Calculated properties

Calculations on a surface Zn atom (bonded to 4 O; 1.2 Å below the adsorbate-free surface's top heavy atom; one of 4 alike) beside reacted SiMe3Cl (split into C3H9Si (on O) and Cl (on Zn)) on hydroxylated wurtzite ZnO(0001), with 5.6 bridging OH per nm² (coverage 0.92 per nm²) with PBEsol ΔSCF on r²SCAN+rVV10 geometries (remark: its lab check passed, but had no case like this; the slab has an unscreened polarization field; the slab's own field lowers the top's lines by roughly 0.2 eV against the substrate's; its calibration, in a metal, may not carry over; other products may be lower) yield a Zn 2p3/2 core ionization energy (relative to the vacuum level of the surface with no adsorbate, calibrated using one experimental peak) of 1024.42 eV. With PBEsol ΔSCF on r²SCAN+rVV10 geometries, we obtain for a surface Zn atom (bonded to 3 O, and to N of the adsorbate; 1.2 Å below the adsorbate-free surface's top heavy atom) beside intact adsorbed pyridine on amorphous InGaZnO4 surface with OH at an areal density of 6.9 nm⁻² (areal coverage of 0.86 per square nanometer) (remark: its lab check passed, but had no case like this; one small patch, and a learned potential made the glass; the surface is metastable, as it has a lower form; its calibration, in a metal, may not carry over; a bond of the surface opens) a Zn 2p3/2 core ionization energy (relative to the vacuum level of the surface with no adsorbate, calibrated using one experimental peak) of 1025.78 eV.